Formula, System, Method, Remark, Vibrational frequency in the harmonic approximation [cm^-1]
"SiO2(101) (α-cristobalite, 4.9 single silanols/nm²)", "band of the torsion of OH bonded to Si (mixed with the rock of CH3 bonded to N; the highest in wavenumber of 3 such; one mode per cell) at the reacting site after the step O-H* + SiMe2(NMe2)2 → O-SiMe(NMe2)2* + CH4, cell area 1.6 nm²", r2SCAN+rVV10, such values missed their lab check in r2SCAN+rVV10; the product may have lower forms, 1007